a shorted capacitor of tetragonal (P4mm) PbZr0.5Ti0.5O3 (001) between TiN(001) electrodes, 17 cation planes thick, ending in (Zr,Ti)O2, ordered alloy, rock-salt TiN strained to fit the film, abrupt single-domain model | TASK on r2SCAN+rVV10 geometries (remark: not checked against measurements; the electrode is strained by up to 5.5%; carriers spilled into the film in r2SCAN+rVV10, so barriers and fields reflect a pinned band edge, not the interface) | electric field across the film thickness (negative when opposing the polarisation): -2.0 MV/cm
t-BaTiO3(001) (space group P4mm) between VN(001) electrodes in short circuit, 16 cation planes thick, ending in TiO2 below and BaO above, rock-salt VN strained to fit the film, abrupt single-domain model, polarized away from the top interface | PBEsol on r2SCAN+rVV10 geometries (remark: not checked against measurements; carriers spilled into the film in r2SCAN+rVV10, so barriers and fields reflect a pinned band edge, not the interface) | electric field across the film thickness (negative when opposing the polarisation): 1.1 MV/cm
hexagonal wurtzite Al0.67Sc0.33N(0001) slab between the Ti-terminated (111) surfaces of two TiN electrodes shorted together, 8-cation-plane film with zigzag chains of the minority cation, rock-salt TiN strained to the film lattice, abrupt single-domain model, top interface with Nb substituted for the electrode's first-plane metal, P directed away from it | RPBE on r2SCAN+rVV10 geometries (remark: not checked against measurements; the electrode is strained by up to 5.6%) | electric field across the film thickness (negative when opposing the polarisation): 5.6 MV/cm
ferroelectric Pca2_1 Hf0.5Zr0.5O2(001) film sandwiched between W(110) electrodes under short-circuit conditions, 8 cation planes thick, ordered alloy, bcc W strained to fit the film, abrupt single-domain model, polarization counted from cubic fluorite, with 1/2 O removed and 1/2 F added for each outermost cation at its top interface, polarized toward the top interface | LDA on r2SCAN+rVV10 geometries (remark: not checked against measurements) | electric field across the film thickness (negative when opposing the polarisation): 1.7 MV/cm
metal-ferroelectric-metal stack of (111)-oriented Pca2_1 Hf0.5Zr0.5O2 and Pt(111) electrodes at zero bias, 6 cation planes thick, ordered alloy, fcc Pt strained to fit the film, abrupt single-domain model, polarization counted from cubic fluorite, with 1 O added for each outermost cation at its top interface, polarized away from the top interface | r2SCAN+rVV10 (remark: not checked against measurements; an electrode reconstructed) | electric field across the film thickness (negative when opposing the polarisation): -4.4 MV/cm
a shorted capacitor of polar (Pca21) Hf0.5Zr0.5O2 (111) between Ru(0001) electrodes, 6 cation planes thick, ordered alloy, hcp Ru strained to fit the film, abrupt single-domain model, polarization counted from cubic fluorite, with Hf in place of all the outermost cations at its top interface, polarized toward the top interface | r2SCAN+rVV10 (remark: not checked against measurements) | electric field across the film thickness (negative when opposing the polarisation): 0.8 MV/cm
a shorted capacitor of polar (Pca21) ZrO2 (001) between Ti-ended TiN(111) electrodes, 8 cation planes thick, rock-salt TiN strained to fit the film, abrupt single-domain model, polarization counted from cubic fluorite, with 1/2 O added and 1/2 H added for each outermost cation at its top interface, polarized toward the top interface | PBEsol on r2SCAN+rVV10 geometries (remark: not checked against measurements) | electric field across the film thickness (negative when opposing the polarisation): -0.7 MV/cm
ferroelectric Pca2_1 HfO2(001) film sandwiched between Mo(110) electrodes under short-circuit conditions, 8 cation monolayers, bcc molybdenum epitaxially strained to the film, atomically sharp interfaces, single domain, P measured from cubic fluorite | RPBE on r2SCAN+rVV10 geometries (remark: not checked against measurements) | electric field across the film thickness (negative when opposing the polarisation): 2.4 MV/cm